GaAl3P4 [P-43m], interstitial Si, an ordered alloy; DFT (r2SCAN) (remark: the spin is unsure; a lower state may be missing; the guest may have taken a host atom's site); number of singly occupied orbitals in the +4 charge state 0.0
ordered In0.25Al0.75P [P-43m], Mg_Al defect, atomically ordered alloy; DFT (r2SCAN); number of singly occupied orbitals in the 0 charge state 1; number of singly occupied orbitals in the -1 charge state 0.0
tetragonal O3PbTi [P4mm], Nb_Pb defect; DFT (r2SCAN) (remark: the spin is unsure); number of singly occupied orbitals in the +3 charge state 0.0; number of singly occupied orbitals in the +2 charge state 1; on-site magnetic moment of Nb in the +2 charge state, integrated over the PAW sphere 0.77 μB
ferroelectric orthorhombic HfO2, Fe_i defect; DFT (r2SCAN) (remark: a lower state may be missing); number of singly occupied orbitals in the +5 charge state 3; number of singly occupied orbitals in the +4 charge state 2; number of singly occupied orbitals in the +3 charge state 1; number of singly occupied orbitals in the +2 charge state 0.0; number of singly occupied orbitals in the +1 charge state 3; number of singly occupied orbitals in the -1 charge state 1
rhombohedral YOF [R-3m], interstitial Cr; DFT (r2SCAN) (remark: a lower state may be missing); number of singly occupied orbitals in the -1 charge state 3; on-site magnetic moment of Cr in the +5 charge state, integrated over the PAW sphere 0.98 μB; on-site magnetic moment of Cr in the +4 charge state, integrated over the PAW sphere 1.81 μB; on-site magnetic moment of Cr in the +3 charge state, integrated over the PAW sphere 2.58 μB; on-site magnetic moment of Cr in the +2 charge state, integrated over the PAW sphere 3.36 μB; on-site magnetic moment of Cr in the +1 charge state, integrated over the PAW sphere 0.92 μB
rock-salt PbSe, Ru_i defect; r2SCAN+rVV10 (remark: the spin is unsure; a lower state may be missing); number of singly occupied orbitals in the 0 charge state 2; on-site magnetic moment of Ru in the 0 charge state, integrated over the PAW sphere 1.35 μB
MgZnO2 [Pmc21], Cr on Mg's site, an ordered alloy; DFT (r2SCAN); number of singly occupied orbitals in the +3 charge state 1; number of singly occupied orbitals in the +2 charge state 2; number of singly occupied orbitals in the +1 charge state 3; number of singly occupied orbitals in the 0 charge state 4; on-site magnetic moment of Cr in the +3 charge state, integrated over the PAW sphere 1.03 μB; on-site magnetic moment of Cr in the +2 charge state, integrated over the PAW sphere 1.78 μB
CdTe, Ba_Cd defect; r2SCAN+rVV10; number of singly occupied orbitals in the +1 charge state 1; number of singly occupied orbitals in the 0 charge state 0.0